compound	case	method	remark	BE(Pt 4f7/2) relative to the Fermi edge with single-line experimental calibration [eV]	platinum 4f7/2 core-electron binding energy shift (ΔCEBE) from the same level in the substrate [eV]
bare Pt(111) slab	surface Pt atom (bonded to 9 Pt, and to Cl of the adsorbate; level with the adsorbate-free surface's top heavy atom; one of 6 alike) beside the adsorbed product of the step WCl4* → WCl3* + Cl* (earlier: WCl5 dissociates at its bond to Cl), adsorbate coverage of 0.94 per nm²	RPBE ΔSCF on r2SCAN+rVV10 geometries	its lab check passed, but had no case like this; the program warned about the relaxation's electronic state; the product may have lower forms	70.92	-0.14